Q: What does DFT-r2SCAN give for Sc7In2B10Bi in P3m1?
A: The bulk modulus B is 112 GPa.

Q: What does DFT-HSE06 give for Zr4Y2C5F2 in R-3m?
A: The calculated E_gap is 0.00 eV.

Q: What does DFT-r2SCAN give for NiWP8 in P-31c?
A: The theoretical density is 5.53 g/cm3, the energy relative to competing phases is 15 meV per atom, the cohesion energy is 4.24 eV atom⁻¹ and the N(E_F) is 0.17 per eV per atom.

Task: estimate the DFT-r2SCAN result for Hf2BSb in P63/mmc.
Answer: average volume per atom 18.4 Å^3/atom

Task: estimate the r2SCAN, for its lowest face result for V19S36 in P1.
Answer: γ_s 0.14 J m-2 and WF 5.85 eV

Task: estimate the DFT-HSE06 result for Ga2CoO4 in Imma.
Answer: highest magnetic moment on any atom 2.60 μB, magnetic polarization J 0.00 T and lowest energy among non-FM spin configurations, referenced to FM -6 meV per magnetic atom

Q: What does DFT-r2SCAN give for Ni5CoGe3 in P6_3/mcm?
A: The theoretical density is 9.12 g/cm3, the energy relative to competing phases is 39 meV per atom, the cohesion energy is 4.60 eV atom⁻¹ and the N(E_F) is 0.47 per eV per atom.

Q: What does r2SCAN+U give for Fe2Ba3O7 in Ccce?
A: The net spin moment is 0.67 Bohr magnetons per atom.

Q: What does DFT-r2SCAN give for the (001) surface of Ta5C3N3 in C2/m?
A: The surface energy γ is 1.93 J m-2.

Task: estimate the the study of adsorption in HSE06+D4 (starting from r2SCAN's structures) result for the (010) surface of VAuB in Cmcm.
Answer: ΔE_H* (HSE06+D4) -0.45 eV

Q: What does the study of a defect (r2SCAN, against HSE06's band edges) give for Cl in an interstitial position in bixbyite Sc2O3?
A: The E_f(defect) at E_F = (E_V + E_C)/2 for the most favorable chemical potentials is 4.54 eV and the formation energy of interstitial Cl at mid-gap, referenced to elemental Cl is 3.34 eV.

Experiment gives TiO5S (phase not stated) a density of 2.96 g/cm³.
Q: What does DFT-HSE06 give for TiO5S in Pnma?
A: The calculated direct band gap is 5.06 eV, the theoretical density is 3.06 g/cm3 and the energy relative to competing phases is 26 meV per atom.

Q: What does r2SCAN+rVV10 give for the (21-2) surface plane of Al5LiSb4Te2 in C2?
A: The surface energy γ is 0.66 J m-2.

Q: What does DFT-r2SCAN give for Ca2SrO3 in C2/m?
A: The net spin moment is 0.00 Bohr magnetons per atom.

Task: estimate the DFT-r2SCAN result for Rh4CsGeSiAs in P4/nmm.
Answer: theoretical density 7.26 g/cm3, cohesion energy 4.87 eV atom⁻¹ and N(E_F) 0.346 per eV per atom

Q: What does DFT-r2SCAN give for the (111) surface plane of Au7Cu11Si2 in C2?
A: The surface energy γ is 1.23 J m-2.